compound	space group	system	theory	typical spacing from one hafnium atom to the closest other hafnium atom [Å]	typical distance d(Hf–Mo) to the closest Mo atom [Å]	typical spacing from one molybdenum atom to the closest other molybdenum atom [Å]
Mo	Im-3m	Hf randomly substituted for Mo, 3.0 defects per 100 lattice sites	PBEsol	5.33	2.74	2.69